Simulation summary

[optB88-vdW] BaSb3 (space group C2/m), Si substituting for Sb (3-fold site), 1 in 24: density of states within about 0.4 eV of the Fermi level = 0.175 states/eV per atom
[DFT-PBEsol] KCuSe (space group P63/mmc), (11-20) surface, 4.1 Å film: electron affinity = 1.9 eV
[DFT-PBEsol] WIrRh (space group P21/m): energy of formation = -0.3 eV/atom
[DFT-PBEsol] hexagonal Zn2In3 (space group P63/mmc, No. 194), neutral vacant zinc site, 30-atom simulation cell, Zn-rich chemical potentials (remark: doubtful): defect formation energy = 0.3 eV
[DFT-HSE06] cubic TiPdNiAl(110) (space group F-43m, No. 216), 8.5 Å slab: computed band gap = 0.0 eV
[DFT-r2SCAN] monoclinic Hg2Zn3S4Se (space group Cm, No. 8), phosphorus atom occupying a sulfur lattice site (site 3 of 4), site fraction 1/20: substitution energy = 2.0 eV
[DFT-PBEsol] orthorhombic W2Si3Ge(010) (space group Amm2, No. 38), 6.9 Å slab: work function = 4.4 eV
[BLYP] Ti2Co (space group I4/mmm), (110) surface, 10.4 Å film: net moment = 0.0 μB/atom
[r²SCAN-L] orthorhombic Sr3Sn2O7 (space group Cmcm, No. 63), copper atom occupying a tin lattice site, site fraction 1/4: net spin moment of the cell = 1 μB, largest spin moment on one atom = 0.424 μB
[r²SCAN+SOC] YAuCuIn (space group F-43m), (110) surface, 4.8 Å film (remark: doubtful: it includes the strain energy of another functional's geometry): surface energy = 1.1 J/m2
[PBEsol+SOC] tetragonal Fe5Co3(100) (space group I4/mmm, No. 139), 4.0 Å slab: work function = 4.8 eV
[DFT-r2SCAN] rhombohedral Cs4SSe (space group R-3m, No. 166), nitrogen atom occupying a sulfur lattice site, site fraction 1/4 (remark: doubtful): substitution energy = 5.6 eV
[DFT-r2SCAN] trigonal HfCu8In3 (space group P3m1, No. 156), neutral vacant indium site (next to 12 Cu and 4 In), calculated in a cell of 36 atoms: mean outward shift of the defect site's first shell of neighbours = -0.050 Å, largest shift of a host atom = 0.320 Å
[DFT-HSE06] B11 TiAg (space group P4/nmm), Sc substituting for Ti, 1 in 16: density of states within about 0.4 eV of the Fermi level = 0.304 states/eV per atom
[DFT-r2SCAN] GeSi5C5Sn (space group P3), As substituting for C (site 2 of 3), 1 in 30: substitution energy = 2.7 eV
[DFT-HSE06] chalcopyrite zinc silicon nitride: computed widest gap near the Fermi level = 4.602 eV, computed gap between filled and empty levels = 4.602 eV
[DFT-HSE06] CmPd3, (111) film, about 7 Å thick, with Zr for the outermost Cm: net moment = 0.6 μB/atom
[DFT-HSE06] tetragonal AgAlTe2 (silver aluminum telluride) (space group I-42d, No. 122), cobalt atom occupying an aluminum lattice site, site fraction 1/8: net spin moment of the cell = 2 μB, largest spin moment on one atom = 2.367 μB
[optB88-vdW] monoclinic Zr7TaC4N4 (space group Pm, No. 6), bismuth atom occupying a zirconium lattice site (site 3 of 7), site fraction 1/21: density of states within about 0.4 eV of the Fermi level = 0.310 states/eV per atom
[SevenNet-l3i5 (machine-learned potential)] tetragonal Ta4NbC5 (space group I4/m, No. 87): bulk modulus = 321 GPa
[DFT-r2SCAN] GaBiO4 (space group Cmmm): lattice constant a = 6.566 Å, lattice constant b = 6.697 Å, lattice constant c = 3.227 Å, density = 8.021 g/cm³, mean distance to the nearest neighbour = 2.004 Å, mean distance from Ga to its 6 nearest neighbours = 2.002 Å
[DFT-PBEsol] BaSrPtSi, (11-20)-oriented slab, approximately 11 Å thick, indexed in the unit cell of the ordered structure: work function = 2.7 eV
[DFT-r2SCAN] monoclinic WTiSiGe3 (space group C2, No. 5): lattice constant a = 4.831 Å, lattice constant b = 8.684 Å, lattice constant c = 4.938 Å
[DFT-r2SCAN] tetragonal Sc4TiN5 (space group I4/mmm, No. 139): density of states within about 0.2 eV of the Fermi level = 0.154 states/eV per atom
[DFT-PBEsol] cubic TaRu2Fe(110) (space group Fm-3m, No. 225), 6.5 Å slab: net moment = 0.9 μB/atom
[DFT-PBEsol] monoclinic Fe7Ni3 (space group C2/m, No. 12): longitudinal speed of sound in a polycrystal = 5.060 km/s, transverse speed of sound in a polycrystal = 2.823 km/s, elastic Debye temperature = 423.6 K; vs experimental value: Fe0.7Ni0.3 (alloy, fcc, Fm-3m): longitudinal speed of sound = 4.65 km/s (polycrystal, 298 K, austenitic, 30% Ni, ultrasonic), transverse speed of sound = 2.69 km/s (polycrystal, 298 K, austenitic, 30% Ni, ultrasonic)
[DFT-PBEsol] tetragonal La4AgAl (space group P4/mmm, No. 123): density of states within about 0.2 eV of the Fermi level = 1.050 states/eV per atom, shear modulus (Hill average) = 17.31 GPa, Young's modulus (Hill average) = 44.82 GPa, elastic constant C11 = 58.41 GPa, elastic constant C12 = 40.54 GPa, elastic constant C13 = 26.52 GPa
[PET-MAD-S 1.6 (machine-learned potential)] Be6CdHgS8 (space group F-43m): energy of formation = -1.0 eV/atom
[SevenNet-0+D3(BJ) (machine-learned potential)] orthorhombic Cs2LiBi (space group Cmcm, No. 63), tellurium atom occupying a bismuth lattice site, site fraction 1/8: substitution energy = -1.8 eV
[DFT (LDA)] PtNiAgAl3 (space group P3m1), (11-20) surface, 8.6 Å film: density of states within about 0.2 eV of the Fermi level = 0.420 states/eV per atom
[r²SCAN+rVV10] monoclinic Tl2HfSe3 (space group P21/m, No. 11): mean electron mass = 0.60 m_e
[DFT-r2SCAN] cubic TiTaW2(110) (space group F-43m, No. 216), 4.5 Å slab: mean distance to the nearest neighbour = 2.590 Å, distance between the film's outermost nuclei = 2.457 Å, shortest distance between two atoms = 2.537 Å